First-principles data

Calculations on the reaction O-GaMe2* + H2O → O-GaMe(OH)* + CH4 (co-reactant's ligand exchange; following O-H* + GaMe3 → O-GaMe2* + CH4; the grafted Ga is bonded to one O and one OH of the surface) on α-cristobalite SiO2(101) with 4.9 Q3 silanols (single Si-OH) per nm² (surface cell area 1.63 nm²) with ωB97M-V//r2SCAN+rVV10 (remark: not checked against measurements) yield an adsorption energy before reaction (negative if bound) of -0.83 eV, a reaction energy (from the separated reactants to the separated products) of -0.49 eV, a reaction energy (from the separated reactants to the separated products, at the best site found) of -1.07 eV, a reaction energy (from the separated reactants to the adsorbed products, before desorption) of -0.66 eV and a desorption energy of the gaseous product of 0.18 eV.

With r²SCAN, we obtain for a pair made of hafnium-site aluminum and a hydrogen interstitial (Al_{Hf}–H_{i}) in HfO2 (space group Pca21) (charge -2, C1 symmetry, local vibrational mode: the 2nd highest of 3) an isotope shift of the harmonic wavenumber (D in place of the defect's H) of -312.6 cm-1 and a harmonic H/D wavenumber ratio (D in place of the defect's H) of 1.353.

Calculations on a surface Ni atom (bonded to 4 Si, and to Ga of the adsorbate; 0.1 Å below the adsorbate-free surface's top heavy atom) beside reacted GaMe3 (split into CH3Ga (on Ni and Si) and 2 × CH3 (on Si)) on clean NiSi(010) surface (indexed in Pnma with b as the shortest axis) (areal coverage of 0.89 per square nanometer) with PBEsol ΔSCF on r2SCAN+rVV10 geometries (remark: its lab check passed, but had no case like this; the thin slab distorts; the surface is metastable, as it has a lower form; its calibration, in a metal, may not carry over; other products may be lower) yield a core-level Ni 2p3/2 binding energy (from the Fermi level, calibrated to one measured line) of 853.12 eV.

With r²SCAN, we obtain for layered hexagonal AlN (held flat) where O fills 12.5% of the anion sites and compensating vacancies fill 4.17% of the cation sites (σ = 0, Al46N42O6 supercell) (remark: not checked against measurements) a lattice constant a of 3.293 Å and a lattice constant c of 4.118 Å.

With r²SCAN, we obtain for an extra Mg atom in fluorosilicate glass (SiOF) with 7% F (charge state +2, averaged over cells) (remark: not checked against measurements; the glass is a bond-switching model) a barrier to migrate 10 Å from its lowest site of 1.23 eV.

With rev-vdW-DF2, we obtain for MoO3* on Mo(110) (remark: this method missed its lab check on binding energies; some starts fell apart, so it may be short-lived) a harmonic free energy of adsorption at 10 Pa (200 °C) of -4.80 eV, a harmonic free energy of adsorption at 10 Pa (300 °C) of -4.52 eV and a harmonic free energy of adsorption at 10 Pa (400 °C) of -4.24 eV.

Calculations on one CO2 molecule on free-standing monolayer h-BN with a ten-atom hole (two fused rings) whose 8 rim atoms each carry one H (the relaxed defect's two sides differ, and one is called the upper) with RPBE-D3(0) on r2SCAN+rVV10 geometries (remark: r2SCAN+rVV10 missed its lab check on the few such cases measured) yield an adsorption energy (in its physisorption well on the upper side, negative if bound) of -0.238 eV.

With rev-vdW-DF2, we obtain for *CH2CHCCH2O + *O → *CHCHCCH2O + *OH on Ru(10-15) (remark: this method missed its lab check) an activation barrier from the separately adsorbed reactants of 1.41 eV.

With r2SCAN+rVV10, we obtain for a slab model of the orthorhombic Pca21 Hf0.5Zr0.5O2 (100) surface (free-standing, 6 cation layers) (polar axis c, Hf and Zr in alternate planes, with 1 × (3 O replaced by 2 N) on each face per 26 Å² cell) (remark: not checked against measurements) a surface stress along the cell's 5.04 Å edge (positive if tensile) of -3.43 N/m, a surface stress perpendicular to the cell's 5.04 Å edge (positive if tensile) of -2.55 N/m and a magnitude of the shear surface stress along the cell's 5.04 Å edge of 4.25 N/m.

Calculations on an O atom (neighbours Zn at 2.04 Å (which has 4 O), In at 2.21 Å (5 O), In at 2.26 Å (5 O), In at 2.34 Å (6 O); 3.02 Å from the defect) at an O vacancy (charge +1; the missing O was bonded to 2 In and 3 Zn; nearest metals Zn at 1.9 Å, In at 2.2 Å, Zn at 2.4 Å, Zn at 2.6 Å and In at 2.6 Å) in amorphous oxide of In and Zn in the atomic ratio 1:1 with HSE06 on r2SCAN geometries (remark: not checked against measurements; a learned potential made the glass; it may ionize in a larger cell; this form is never the stable one in HSE06) yield an isotropic ¹⁷O hyperfine coupling of -51.1 MHz, a principal ¹⁷O hyperfine value (smallest in size) of -42.2 MHz, a principal ¹⁷O hyperfine value (middle in size) of -42.3 MHz and a principal ¹⁷O hyperfine value (largest in size) of -68.6 MHz.

With GGA-PBEsol, we obtain for vacancy-compensated La-doped HfO2 (monoclinic, P21/c) with 6.25% La on cation sites and 1.56% vacancies on O sites (epitaxial constraint: polar phase (001), biaxial strain -1%, orientation of lowest energy for this phase, 1 SQS, Hf30La2O63) (remark: not checked against measurements) a shortest edge of the pseudocubic cell of 4.993 Å, a middle edge of the pseudocubic cell of 5.206 Å and a longest edge of the pseudocubic cell of 5.318 Å.

Calculations on the elementary step Ru(C2H5)F4* + * → Ru(C2H4)F4* + H* on RuAl(100) with Al termination with rev-vdW-DF2 (remark: this method puts whole depositions too far uphill) yield a reaction energy (each species adsorbed separately) of 0.00 eV.

Calculations on gaseous RuBr (name: ruthenium monobromide) with ωB97M-V//ωB97X-D3(BJ) (remark: not checked against measurements; includes a large, rough spin-orbit shift) yield a vertical ionization energy of 8.34 eV, an adiabatic ionization energy of 8.24 eV and an adiabatic electron affinity of 1.27 eV.

Calculations on the gas-phase dissociative electron attachment e⁻ + HfCpF → HfCp⁻ + F with ωB97M-V//ωB97X-D3(BJ) (remark: not checked against measurements; spin-contaminated) yield a thermochemical threshold energy at 0 K of 6.70 eV.

With ωB97M-V/SMD//B3LYP-D4, we obtain for the first intermediate in the aqueous oxidation of the Ga-Sb bond of GaCl2(H2O)-SbH2 (a cluster model of GaSb) by Br2 (3 further explicit waters, etchant at 1 mol/L, multistep oxidation; at this point: with the bond whole and no new group other than water on the metal after the oxidant has split) a Ga-Sb Wiberg bond order (bond to the leaving group) of 0.72, an intrinsic atomic orbital charge on the central Ga of 0.82 e and an intrinsic atomic orbital charge on the leaving Sb of 0.87 e.

Calculations on an O atom (bonded to 2 Ga and 1 Zn; 3.26 Å from the defect) at an O vacancy holding one H (charge +1; as H on metal; the missing O was bonded to 3 Ga; nearest metals Ga at 1.8 Å, Ga at 2.0 Å, Ga at 2.3 Å, Zn at 3.2 Å and Ga at 3.3 Å) in amorphous oxide of Ga and Zn in the atomic ratio 2:1 with r²SCAN (remark: not checked against measurements; a learned potential made the glass; without the cell's charged background, about 0.2 eV higher per unit of positive charge; with the core hole its sign may differ) yield an initial-state O 1s binding-energy shift (relative to its element's mean in the defect-free film) of 0.09 eV and an initial-state O 1s binding-energy shift (relative to the same atom without the defect) of 0.04 eV.